DFT results

amorphous multicomponent oxide with In, Ga and Zn cations in a mole ratio of 1:4:1, O atom (bonded to 1 Ga and 2 Zn; 2.63 Å from the defect) at an O vacancy with one H 2.0 Å away (charge -1; as H on metal; the missing O was bonded to 1 In and 2 Ga; the metals nearest to the vacant site are Ga at 1.5 Å, In at 1.6 Å, Ga at 2.3 Å, Ga at 3.3 Å and Zn at 3.6 Å) / DFT-r2SCAN (remark: not checked against measurements; a learned potential made the glass; metals trap two of the electrons, and in HSE06 such forms are almost never as stable as charge +1; without the cell's charged background, about 0.2 eV higher per unit of positive charge; with the core hole its sign may differ) / initial-state chemical shift of the O 1s binding energy from its mean in the defect-free film: -0.20 eV / defect-induced initial-state shift in the O 1s binding energy of the same atom: -0.06 eV
entrance-channel complex of the gas-phase SnCl₂ + GeH₃ → SnCl + GeH₃Cl abstraction, S = 1/2 / PW6B95-D3(BJ)//ωB97X-D3(BJ) (remark: not checked against measurements) / H(298 K) − ΣH(free reactants, 298 K): -75.2 kJ mol⁻¹
alpha-GaN, gallium vacancy defect next to aluminum replacing gallium, C1 geometry, q = -3 / DFT-r2SCAN / length of the shortest Al–N bond at the defect center: 1.795 angstrom / total magnetic moment (spin contribution): 0 Bohr magnetons
amorphous InGaZnO4 of low density (4.75 g/cm³), O atom (neighbours Ga at 1.82 Å (which has 4 O), Zn at 1.88 Å (3 O), In at 2.54 Å (4 O); 3.37 Å from the defect) at an O vacancy (charge 0; the missing O was bonded to 2 In and 1 Ga; nearest metals In at 1.5 Å, Ga at 1.9 Å, Zn at 3.0 Å, In at 3.1 Å and Ga at 3.4 Å) / LAK with a full core hole on r2SCAN geometries (remark: such values missed their lab check; a learned potential made the glass; includes a lasting rearrangement of the glass) / defect-induced shift of the same atom's O K-edge onset: -0.69 eV / shift in the center of gravity of the O K-edge absorption relative to the same atom without the defect: 0.03 eV